According to TPSS, Cu2PdSn (P21/m) (-1% biaxial strain in the (001) plane) has a theoretical band gap of 0.00 eV.